InPSe2S2 in P1, triclinic, start: r²SCAN / GW (G₀W₀@r2SCAN) / computed band gap: 3.31 eV
cesium zinc indium arsenide (CsZnInAs$_{2}$) in No. 12 / HSE06+D3 / computed band gap: 0.86 eV